[PBE0-D3(BJ)//ωB97X-D3(BJ)] gas-phase dissociative electron attachment e⁻ + SiMe2(OSiMe3)2 → CH3Si(O)(CH3)OSi(CH3)3 + SiMe3⁻, parent molecule: octamethyltrisiloxane (remark: not checked against measurements): thermodynamic threshold (T = 0 K) = 4.93 eV
[ωB97M-V//ωB97X-D3(BJ)] electron-induced cleavage of a free Mg(NH2)2 molecule into neutral Mg(NH2), the NH2⁺ fragment ion and 2 outgoing electrons (remark: not checked against measurements): thermodynamic threshold (T = 0 K) = 14.78 eV
[CCSD(T)//ωB97X-D3(BJ)] gas-phase negative ion formation via e⁻ + BH2I → BH2 + I⁻ (remark: not checked against measurements): thermodynamic threshold (T = 0 K) = 0.71 eV
[PBE0-D3(BJ)//ωB97X-D3(BJ)] the gas-phase dissociative ionization e⁻ + MoF5(SH) → MoF5⁺ + SH + 2 e⁻ (remark: not checked against measurements): thermodynamic threshold (T = 0 K) = 11.33 eV
[PBE0-D3(BJ)//ωB97X-D3(BJ)] gas-phase dissociative electron attachment e⁻ + GeHMe2 → GeMe2 + H⁻ (remark: not checked against measurements; a structure keeps a stray imaginary mode): thermodynamic threshold (T = 0 K) = 1.72 eV
[CCSD(T)//ωB97X-D3(BJ)] ReF(g) + e⁻ → Re(g) + F⁻(g) (remark: not checked against measurements; includes a large, rough spin-orbit shift; a ground state's spin is unsure): thermodynamic threshold (T = 0 K) = 0.96 eV
[PBE0-D3(BJ)//ωB97X-D3(BJ)] the gas-phase dissociative ionization e⁻ + CHF2Cl → CHF2⁺ + Cl + 2 e⁻: thermodynamic threshold (T = 0 K) = 12.39 eV
[r2SCAN-D4//ωB97X-D3(BJ)] process e⁻ + ZnCl(OH) → ZnCl⁻ + OH (DEA, gas phase) (remark: not checked against measurements): thermodynamic threshold (T = 0 K) = 1.97 eV